DFT results

r2SCAN+rVV10 predicts that Y3BiTe2 [Immm, No. 71] has a density of 6.82 g/cm3, an energy above the lowest-energy combination of other phases of 14 meV atom⁻¹, a cohesion energy of 4.86 eV per atom and a density of states at the Fermi level of 0.47 per eV per atom. HSE06 hybrid DFT predicts that Cs2Te3 [Immm, No. 71] has a theoretical direct band gap of 1.34 eV and a theoretical band gap with SOC of 1.23 eV. r2SCAN meta-GGA predicts that Li2Rh2C [P4/mmm, No. 123] has a net magnetization of 0.00 μ_B/atom. r2SCAN meta-GGA predicts that the (100) face of Mg3SbN [Pm-3m, No. 221] has a γ_surf of 1.03 J/m^2. r2SCAN+U+rVV10 gives manganese metatitanate-II a bulk modulus K of 180 GPa. Experiment gives it a bulk modulus of 158 GPa (LiNbO3 type, MnTiO3 II). r2SCAN+rVV10 gives the (101) face of ZnTiNb2O8 [P2, No. 3] (against: Si) (remark: a learned potential puts a cut that couldn't be used 0.22 J/m² lower) a semi-local DFT ionization potential (IP) of 7.92 eV, an electron affinity at the semilocal level of 4.96 eV, a semilocal electron injection barrier Φe from Si of -0.38 eV, a semilocal valence band offset Ev(Si) − Ev(material) of 2.62 eV and a min(ΔEc, ΔEv) on Si without hybrid-functional correction of -0.38 eV. r2SCAN meta-GGA predicts that the (10-11) face of K6PdSi2 [R-3m, No. 166] (remark: perhaps lowered by a distortion) has a γ_surf of 0.22 J/m^2. DFT (PBEsol) predicts that the (012) face of W2Si [Fddd, No. 70] has a γ_surf of 2.92 J/m^2. r2SCAN meta-GGA predicts that Er2Si2O7 (erbium pyrosilicate) [P21/c, No. 14] has an enthalpy of formation of -3.54 eV per atom. r2SCAN+rVV10 gives wurtz-stannite Ag2CdSiS4 a density of 4.60 g/cm3, an energy above the lowest-energy combination of other phases of -8 meV atom⁻¹ and a cohesion energy of 3.66 eV per atom. r2SCAN meta-GGA gives the (110) face of ScMo2O6 [P42/mnm, No. 136] a γ_surf of 0.94 J/m^2. HSE06 hybrid DFT predicts that ZnSb2 [P43212] has a net magnetization of 0.00 μ_B/atom. r2SCAN meta-GGA predicts that the (310) surface of Sr2ZnO3 [Cmc21] has an IP of 3.96 eV. r2SCAN+rVV10 predicts that CaAl2O4 (calcium monoaluminate) [P6322, No. 182] has a density of 2.85 g/cm3, an energy above the lowest-energy combination of other phases of 163 meV atom⁻¹ and a cohesion energy of 6.23 eV per atom. When CaAl2O4 (P21/c) is measured, the density is 2.98 g/cm³. r2SCAN meta-GGA predicts that Zr4BN3 [Pm-3m] has an elongation of the crystal's equilibrium form of 1, an equilibrium morphology flatness of 1, an area fraction of the dominant facet family in the Wulff shape of 100 %, a Wulff-averaged surface energy of 1.559 J/m^2, an E_form (5 nm NP) of -1.482 eV per atom and an equilibrium morphology sphericity of 0.81. r2SCAN meta-GGA gives interstitial F in NbPd4Pt4 [I4/mmm] a F–host binding energy for a single guest atom of -1.03 eV, a ΔV on adding one F atom of 15.4 Å3 and a change in the cell's net magnetic moment due to a single fluorine interstitial of 0.00 μ_B. r2SCAN+rVV10 predicts that Na2Zn2Se3 [C2/c, No. 15] has a cell volume per atom of 22.8 Å^3/atom. RPBE predicts that the (100) surface of BaPtGe3 [I4mm] (remark: on (100), C next to Ge, O to Ba and Ge) has an activation barrier Ea for CO2(ads) dissociation calculated with the RPBE functional of 1.11 eV, a RPBE energy barrier for dissociative chemisorption of CO2(g) of 0.662 eV and a CO2 dissociation TS energy (RPBE) of 0.66 eV. r2SCAN+D4 gives SbTe [P-3m1, No. 164] a density of 6.34 g/cm3, an energy above the lowest-energy combination of other phases of 3 meV atom⁻¹ and a density of states at the Fermi level of 0.02 per eV per atom. r2SCAN+rVV10 gives the (110) face of ErTl7 [Fm-3m, No. 225] a γ_surf of 0.66 J/m^2. r2SCAN meta-GGA gives SrCu9Sn4 [I4/mcm] an enthalpy of formation of -0.15 eV per atom. r2SCAN+rVV10 predicts that CaGaO2Cl [C2/m, No. 12] has a cell volume per atom of 15.8 Å^3/atom. r2SCAN meta-GGA predicts that monazite-type neodymium orthoarsenate (remark: 4f levels left out) has a theoretical E_gap of 4.96 eV. an optimally tuned hybrid (PBE-based, with a spin-orbit correction) gives dimorphite (As4S3) [Pnma] a theoretical optimally tuned hybrid-functional separation between the lowest direct gap and the fundamental gap of 0.07 eV. r2SCAN meta-GGA predicts that Hf2Nb3Si4 [P41212] has a modulus of rigidity of 116 GPa and a Young's modulus of elasticity of 287 GPa. r2SCAN meta-GGA gives Ce3Rh4Si4 [Immm] (remark: the magnetic order is undecided) a net magnetization of 0.22 μ_B/atom. r2SCAN meta-GGA gives the (113) face of Pd5InAs [P4/mmm, No. 123] a γ_surf of 1.40 J/m^2. r2SCAN meta-GGA gives the (001) surface of ScGeSe [P4/nmm] a γ_surf of 0.33 J/m^2. the study of a defect (r2SCAN+rVV10, against HSE06's band edges) gives the H interstitial in Nb3SBr7 [P3m1, No. 156] a mid-gap defect formation energy in the most favourable chemical-potential limit of 1.44 eV. HSE06+D3 gives Hg3ZnTe4 [P-43m] a cell volume per atom of 31.9 Å^3/atom. HSE06 hybrid DFT predicts that Bi2O2(SeO4) [C2/c, No. 15] has an enthalpy of formation of -0.96 eV per atom. r2SCAN meta-GGA predicts that the (11-21) face of LaMgGa [P-62m, No. 189] has a r2SCAN E_ads(NH3, molecular) of -0.86 eV.